crystal	system	method	remark	result
a-SiO2 with a surface OH coverage of 4.1 per nm²	RuO4 adsorbed on a full inhibitor layer of trimethoxy(propyl)silane (bound by Si(nPr)(OMe)3 + H* → SiC5H13O2* + CH4O; 2.8 per nm²), 1.45 nm² cell	transition-state theory on r2SCAN+rVV10	not checked against measurements; one patch of a glass that a learned potential made; the slab has a lower form; with estimated vibrations	E_a(molecular desorption, 250 °C) in the Arrhenius rate law 0.26 eV; log10(ν_des / s⁻¹) for desorption of the intact molecule at 250 °C 15.4; log10 k_des (k_des in s⁻¹) for desorption of the intact molecule at 150 °C 12.2; log10 k_des (k_des in s⁻¹) for desorption of the intact molecule at 250 °C 12.9
amorphous Si3N4 bearing 4.3 fluorine atoms and 4.3 NH groups per square nanometer	HfCl4 adsorbed, 1.16 nm² cell	transition-state theory on r2SCAN+rVV10	not checked against measurements; one patch of a glass that a learned potential made; the slab has a lower form	E_a(molecular desorption, 250 °C) in the Arrhenius rate law 0.86 eV; log10(ν_des / s⁻¹) for desorption of the intact molecule at 250 °C 16.8; log10 k_des (k_des in s⁻¹) for desorption of the intact molecule at 150 °C 6.5; log10 k_des (k_des in s⁻¹) for desorption of the intact molecule at 250 °C 8.5; log10 k_des (k_des in s⁻¹) for desorption of the intact molecule at 350 °C 9.8; log10 k_des (k_des in s⁻¹) for desorption of the intact molecule at 450 °C 10.8
hydroxylated monoclinic ZrO2(-111), with 4.5 bridging OH per nm²	pyridine adsorbed, 1.33 nm² cell	transition-state theory on HSE06-D3(BJ)//r2SCAN+rVV10	not checked against measurements; includes a rearrangement of the surface	E_a(molecular desorption, 250 °C) in the Arrhenius rate law 1.23 eV; log10 k_des (k_des in s⁻¹) for desorption of the intact molecule at 150 °C 2.2; log10 k_des (k_des in s⁻¹) for desorption of the intact molecule at 250 °C 5.1; log10 k_des (k_des in s⁻¹) for desorption of the intact molecule at 350 °C 7.0; log10 k_des (k_des in s⁻¹) for desorption of the intact molecule at 450 °C 8.3
bare (0001) face of ruthenium	trichloro(cyclopentadienyl)hafnium adsorbed on a full inhibitor layer of aniline (bound by aniline → C6H6N* + ½ H2; 1.9 per nm²), 1.57 nm² cell	transition-state theory on r2SCAN+rVV10	not checked against measurements; with estimated vibrations	E_a(molecular desorption, 250 °C) in the Arrhenius rate law 2.52 eV; log10(ν_des / s⁻¹) for desorption of the intact molecule at 250 °C 19.1; log10 k_des (k_des in s⁻¹) for desorption of the intact molecule at 150 °C -10.9; log10 k_des (k_des in s⁻¹) for desorption of the intact molecule at 250 °C -5.2; log10 k_des (k_des in s⁻¹) for desorption of the intact molecule at 350 °C -1.3
bare TiN(100) surface	tricarbonyl(trimethylenemethane)ruthenium adsorbed on a full inhibitor layer of butyltrihydroxysilane (bound by Si(nBu)(OH)3 → SiC4H11O3* + ½ H2; 5.6 per nm²), less one molecule per cell,, 1.78 nm² cell	transition-state theory on optB88-vdW//r2SCAN+rVV10	not checked against measurements; with estimated vibrations	E_a(molecular desorption, 250 °C) in the Arrhenius rate law 0.74 eV; log10 k_des (k_des in s⁻¹) for desorption of the intact molecule at 150 °C 8.8; log10 k_des (k_des in s⁻¹) for desorption of the intact molecule at 250 °C 10.5; log10 k_des (k_des in s⁻¹) for desorption of the intact molecule at 350 °C 11.6
bare (110) face of tungsten	ZrCl4 adsorbed on a full inhibitor layer of aniline (bound by aniline → C6H6N* + ½ H2; 2.0 per nm²), 1.48 nm² cell	transition-state theory on rev-vdW-DF2//r2SCAN+rVV10	not checked against measurements; the reference layer relaxed to a lower form; with estimated vibrations	E_a(molecular desorption, 250 °C) in the Arrhenius rate law 1.95 eV; log10 k_des (k_des in s⁻¹) for desorption of the intact molecule at 150 °C -5.6; log10 k_des (k_des in s⁻¹) for desorption of the intact molecule at 250 °C -1.1; log10 k_des (k_des in s⁻¹) for desorption of the intact molecule at 350 °C 1.9
bare (110) face of molybdenum	MoOCl4 adsorbed on a full inhibitor layer of butanethiol (bound by BuSH → C4H9S* + ½ H2; 5.9 per nm²), less one molecule per cell,, 1.54 nm² cell	transition-state theory on r2SCAN+rVV10	not checked against measurements; the inhibitors move aside, over an unknown barrier; with estimated vibrations	E_a(molecular desorption, 400 °C) in the Arrhenius rate law 4.89 eV; log10(ν_des / s⁻¹) for desorption of the intact molecule at 400 °C 17.6; log10 k_des (k_des in s⁻¹) for desorption of the intact molecule at 250 °C -29.6; log10 k_des (k_des in s⁻¹) for desorption of the intact molecule at 400 °C -19.0; log10 k_des (k_des in s⁻¹) for desorption of the intact molecule at 550 °C -12.4
OH-covered Cu2O(100) (5.6 bridging OH per nm²), a model for native Cu oxide	MoCl5 adsorbed, 1.43 nm² cell	transition-state theory on HSE06-D3(BJ)//r2SCAN+rVV10	not checked against measurements; an electron probably moves on adsorption; includes a rearrangement of the surface; its electronic state is in doubt	E_a(molecular desorption, 250 °C) in the Arrhenius rate law 2.50 eV; log10 k_des (k_des in s⁻¹) for desorption of the intact molecule at 150 °C -12.2; log10 k_des (k_des in s⁻¹) for desorption of the intact molecule at 250 °C -6.5; log10 k_des (k_des in s⁻¹) for desorption of the intact molecule at 350 °C -2.7; log10 k_des (k_des in s⁻¹) for desorption of the intact molecule at 450 °C 0.1
a-WO3 surface (4.1 OH nm⁻²) representing the native oxide of tungsten	tetrakis(tert-butoxo)hafnium adsorbed, 1.46 nm² cell	transition-state theory on optB88-vdW//r2SCAN+rVV10	not checked against measurements; one patch of a glass that a learned potential made	E_a(molecular desorption, 250 °C) in the Arrhenius rate law 1.68 eV; log10 k_des (k_des in s⁻¹) for desorption of the intact molecule at 150 °C 0.9; log10 k_des (k_des in s⁻¹) for desorption of the intact molecule at 250 °C 4.7; log10 k_des (k_des in s⁻¹) for desorption of the intact molecule at 350 °C 7.3; log10 k_des (k_des in s⁻¹) for desorption of the intact molecule at 450 °C 9.2
amorphous HfO2 with 6.7 OH per nm²	(cyclopentadienyl)tris(dimethylamido)hafnium adsorbed on a full inhibitor layer of HCOOH (bound by HCOOH + OH* → CHO2* + H2O; 6.7 per nm²), 1.19 nm² cell	transition-state theory on r2SCAN+rVV10	not checked against measurements; one patch of a glass that a learned potential made; with estimated vibrations	E_a(molecular desorption, 250 °C) in the Arrhenius rate law 0.94 eV; log10(ν_des / s⁻¹) for desorption of the intact molecule at 250 °C 19.1; log10 k_des (k_des in s⁻¹) for desorption of the intact molecule at 150 °C 7.9; log10 k_des (k_des in s⁻¹) for desorption of the intact molecule at 250 °C 10.1; log10 k_des (k_des in s⁻¹) for desorption of the intact molecule at 350 °C 11.5
amorphous Ta2O5 with 4.7 OH per nm²	HfCl4 adsorbed on a full inhibitor layer of trimethoxy(propyl)silane (bound by Si(nPr)(OMe)3 + H* → SiC5H13O2* + CH4O; 1.6 per nm²), less one molecule per cell,, 1.27 nm² cell	transition-state theory on ωB97M-V//r2SCAN+rVV10	not checked against measurements; one patch of a glass that a learned potential made; the slab has a lower form; with estimated vibrations	E_a(molecular desorption, 250 °C) in the Arrhenius rate law 1.92 eV; log10 k_des (k_des in s⁻¹) for desorption of the intact molecule at 150 °C -4.2; log10 k_des (k_des in s⁻¹) for desorption of the intact molecule at 250 °C 0.2; log10 k_des (k_des in s⁻¹) for desorption of the intact molecule at 350 °C 3.1
amorphous Al2O3 with 7.2 OH per nm²	chlorotrimethylsilane adsorbed, 1.11 nm² cell	transition-state theory on optB88-vdW//r2SCAN+rVV10	not checked against measurements; one patch of a glass that a learned potential made; the slab has a lower form	E_a(molecular desorption, 250 °C) in the Arrhenius rate law 0.74 eV; log10 k_des (k_des in s⁻¹) for desorption of the intact molecule at 150 °C 7.6; log10 k_des (k_des in s⁻¹) for desorption of the intact molecule at 250 °C 9.3; log10 k_des (k_des in s⁻¹) for desorption of the intact molecule at 350 °C 10.5; log10 k_des (k_des in s⁻¹) for desorption of the intact molecule at 450 °C 11.2
clean C54-TiSi2(001)	ethanol adsorbed, 1.57 nm² cell	transition-state theory on r2SCAN+rVV10	not checked against measurements; the slab has a lower form	E_a(molecular desorption, 250 °C) in the Arrhenius rate law 1.13 eV; log10(ν_des / s⁻¹) for desorption of the intact molecule at 250 °C 16.2; log10 k_des (k_des in s⁻¹) for desorption of the intact molecule at 150 °C 2.7; log10 k_des (k_des in s⁻¹) for desorption of the intact molecule at 250 °C 5.3; log10 k_des (k_des in s⁻¹) for desorption of the intact molecule at 350 °C 7.1; log10 k_des (k_des in s⁻¹) for desorption of the intact molecule at 450 °C 8.3
wurtzite CoO(0001) with 5.7 bridging OH per nm² (a model of cobalt's native oxide)	MoCl5 adsorbed on a full inhibitor layer of acetic acid (bound by AcOH + OH* → C2H3O2* + H2O; 5.7 per nm²), 1.40 nm² cell	transition-state theory on r2SCAN+rVV10	not checked against measurements; its electronic state is in doubt; the adsorbed precursor is ionized, so this holds only at about one per cell; with estimated vibrations	E_a(molecular desorption, 400 °C) in the Arrhenius rate law 0.81 eV; log10(ν_des / s⁻¹) for desorption of the intact molecule at 400 °C 16.5; log10 k_des (k_des in s⁻¹) for desorption of the intact molecule at 250 °C 8.7; log10 k_des (k_des in s⁻¹) for desorption of the intact molecule at 400 °C 10.5; log10 k_des (k_des in s⁻¹) for desorption of the intact molecule at 550 °C 11.6
bare Cu(111)	RuO4 adsorbed on a full inhibitor layer of benzenethiol (bound by PhSH → C6H5S* + ½ H2; 5.4 per nm²), less one molecule per cell,, 1.48 nm² cell	transition-state theory on r2SCAN+rVV10	not checked against measurements; it binds more strongly between the inhibitors; the adsorbed precursor is ionized, so this holds only at about one per cell; with estimated vibrations	E_a(molecular desorption, 250 °C) in the Arrhenius rate law 0.79 eV; log10(ν_des / s⁻¹) for desorption of the intact molecule at 250 °C 15.4; log10 k_des (k_des in s⁻¹) for desorption of the intact molecule at 150 °C 6.0; log10 k_des (k_des in s⁻¹) for desorption of the intact molecule at 250 °C 7.8; log10 k_des (k_des in s⁻¹) for desorption of the intact molecule at 350 °C 9.0
NH2/OH/NH-terminated amorphous Si2N2O (1.7, 3.4 and 3.4 groups/nm², respectively)	SiCl4 adsorbed, 1.18 nm² cell	transition-state theory on HSE06-D3(BJ)//r2SCAN+rVV10	not checked against measurements; one patch of a glass that a learned potential made; the slab has a lower form	E_a(molecular desorption, 250 °C) in the Arrhenius rate law 0.45 eV; log10 k_des (k_des in s⁻¹) for desorption of the intact molecule at 150 °C 10.3; log10 k_des (k_des in s⁻¹) for desorption of the intact molecule at 250 °C 11.3; log10 k_des (k_des in s⁻¹) for desorption of the intact molecule at 350 °C 12.0; log10 k_des (k_des in s⁻¹) for desorption of the intact molecule at 450 °C 12.5